| Compound | Case | Theory | Remark | ε(+5/+4) − E$_{VBM}$, a-In$_2$O$_3$ [eV] |
|---|---|---|---|---|
| oxygen-vacancy–nitrogen complex near the interface of an amorphous HfO$_2$ film on amorphous In$_2$O$_3$ | d$_{int}$ = 6.5 Å (in a-In$_2$O$_3$, from interface #1) | HISS | one site in one model; one charge is only metastable; the glass itself may hold the carrier; the defect moves or rebonds away from this site; includes a wider rearrangement of the stack; an unsure charge correction; its depth differs with its charge; the same calculation in HSE06 missed its lab check | 3.06 |